DFT results

Formula  Symmetry  System  Functional  Remark  Result  observed
TaNbN<sub>2</sub>  P-6m2, hexagonal  (11-20) slab, 7.4 Å film  r²SCAN+SOC  -  work function 4.03 eV  -
ThAu<sub>2</sub>  P6/mmm, hexagonal  neutral helium interstitial defect, 36-atom cell, Th-rich  PBEsol  -  defect formation energy 2.13 eV  -
Mg<sub>3</sub>STe<sub>2</sub>  C2/m, monoclinic  -  PBEsol  -  hole mass (harmonic mean over directions) 0.306 m_e  -
MgZnO2  P3m1  N substituting for O (next to 3 Mg and 1 Zn), under +0.8% of biaxial strain in the (0001) plane, 8.33% N  PBE+D3  -  net spin moment of the cell 1 μB; largest spin moment on one atom 0.694 μB  -
MoSeTe  R3m, rhombohedral  2D form, 1 layer  LDA  doubtful: it includes the strain energy of another functional's geometry  energy of formation -0.36 eV per atom  -
MgCdZn<sub>2</sub>S<sub>4</sub>  P3m1, trigonal  -  HSE06@PBE  -  calculated band gap 2.61 eV  -
WMoSi<sub>4</sub>  Pmmn, orthorhombic  (010) slab, 7.9 Å film  PBE  -  density of states within about 0.2 eV of the Fermi level 0.535 states/eV per atom  -
VSnSe4  P2/m  -  PBE+D3(BJ)  -  calculated band gap 0.00 eV  -
dibarium nitride  R-3m, rhombohedral  (10-11) slab, 10.1 Å film  rev-vdW-DF2  -  density of states within about 0.2 eV of the Fermi level 0.522 states/eV per atom  -
chalcopyrite zinc tin phosphide  I-42d, tetragonal  -  PBE  -  volume 23.7 Å³ per atom  -
PdZnAl4  R-3m  (11-20) surface, 4.2 Å film  PBEsol  -  surface energy 1.25 J/m²  -
K<sub>2</sub>MgMnF<sub>6</sub>  C2/m, monoclinic  (110) slab, 12.4 Å film  PBE  doubtful: the cells may differ in a second way, such as a distortion that only some of them made, so their differences needn't come from the stated change  surface energy 0.28 J/m²  -
sodium tetrathiostannate  P-42<sub>1</sub>c, tetragonal  (001) slab, 3.5 Å film  r2SCAN  -  calculated smallest direct gap 2.729 eV  -
boron nitride  P-6m2, hexagonal  carbon-for-nitrogen substitution (site 2 of 2), 7.14% C  rev-vdW-DF2  -  net spin moment of the cell 0.916 μB; largest spin moment on one atom 0.258 μB  -
ZrSi2  Fddd  (110) surface, 11.0 Å film  r2SCAN  -  calculated band gap 0.00 eV  bulk ZrSi2 (phase not stated): band gap 0 eV (metallic, no gap)
zinc-blende CdTe  F-43m  neutral Cd vacancy, 32-atom cell  PW91  -  calculated widest gap near the Fermi level 0.849 eV; calculated gap between filled and empty levels 0.000 eV  undoped CdTe (cubic, F-43m): band gap 1.45 eV